* initially bare TiN(100), after adding 8.4 Cl per nm², one impact of a neutral 50 eV Ar atom, perpendicular impact 0.1 Å from the topmost atom (Cl), trajectory 0.10 Å from Cl at +2.2 Å relative to the top and 0.10 Å from Ti at the top, substrate T = 0 K: r2SCAN molecular dynamics (remark: an atom too slow to escape was removed all the same; one trajectory, not a mean) total kinetic energy of the atoms remaining at the end of the 593 fs trajectory 8.53 eV, potential-energy increase ΔEp in the final frame, at 593 fs 12.44 eV, total energy absorbed by the damping that represents the bulk at the final time of 593 fs 27.32 eV
* H-passivated 2×1 Si(100) surface with each dimer atom capped by a single H, one impact of a neutral 50 eV Ar atom, incident at 55° from the normal, on a line that passes 1.07 Å from H 1.4 Å above the top and 1.85 Å from Si at the top, slab at 0 K: r2SCAN molecular dynamics (remark: one trajectory, not a mean) total kinetic energy of the atoms remaining at the end of the 370 fs trajectory 8.93 eV, potential-energy increase ΔEp in the final frame, at 370 fs 20.21 eV, total energy absorbed by the damping that represents the bulk at the final time of 370 fs 9.95 eV